[rMS-RPBEl] AlNbZn2 (P4/mmm): electronic DOS in a window of about ±0.2 eV centered on the Fermi energy = 0.234 states/eV per atom, Fermi-surface average of vF = 6.754 10⁵ m/s
[GGA-PBEsol] AsGe2Hg2Sb3 (C2): electronic DOS in a window of about ±0.2 eV centered on the Fermi energy = 0.074 states/eV per atom
[sX-LDA] PdCuSn2 (Fm-3m): electronic DOS in a window of about ±0.2 eV centered on the Fermi energy = 0.395 states/eV per atom, Fermi-surface average of vF = 11.57 10⁵ m/s
[LAK] AlCaSb (I4/mmm), lattice parameters set to CaMgSb values: electronic DOS in a window of about ±0.2 eV centered on the Fermi energy = 0.488 states/eV per atom
[MS1] B2 AlPd (Pm-3m): electronic DOS in a window of about ±0.2 eV centered on the Fermi energy = 0.307 states/eV per atom, Fermi-surface average of vF = 10.16 10⁵ m/s
[mBEEF] BiCdInMg (Pmmm): electronic DOS in a window of about ±0.2 eV centered on the Fermi energy = 0.391 states/eV per atom, Fermi-surface average of vF = 9.879 10⁵ m/s
[BEEF-vdW] CSnYZr (P-6m2), lattice parameters set to ScZrSnC values: electronic DOS in a window of about ±0.2 eV centered on the Fermi energy = 0.293 states/eV per atom
[r2SCAN meta-GGA] CuGe2PdSc (I-4m2), -3.6% (001) biaxial strain: electronic DOS in a window of about ±0.2 eV centered on the Fermi energy = 0.360 states/eV per atom, E(ε) − E(0) = 22.53 meV atom⁻¹, mean in-plane stress (negative in compression) = -6.372 GPa